interstitial H in amorphous InGaZnO4 (cooled at 270 K/ps), 168-atom sample no. 4 | DD-PBE0 + transition-state theory with r2SCAN prefactors (remark: a learned potential made the glass; the activation energy is too high, to judge by measurements; the highest saddle's energy is only estimated) | log₁₀ D_q (cm² s⁻¹), q = +1, at 100 °C: -20.9 | log₁₀ D_q (cm² s⁻¹), q = +1, at 200 °C: -16.9 | log₁₀ D_q (cm² s⁻¹), q = +1, at 300 °C: -14.2 | log₁₀ D_q (cm² s⁻¹), q = +1, at 400 °C: -12.4